First-principles data

melt-quenched amorphous Si–Al–O (20.8 at.% Si, 15.1 at.% Al and 64.2 at.% O) / r2SCAN+rVV10 (remark: a learned potential made the glass) / Cahill-Pohl minimum thermal conductivity at 300 K: 1.1 W m⁻¹ K⁻¹ / Cahill-Pohl minimum thermal conductivity at high temperature: 1.3 W m⁻¹ K⁻¹ / longitudinal sound velocity vl: 6.23 km s⁻¹ / transverse sound speed cT: 3.69 km s⁻¹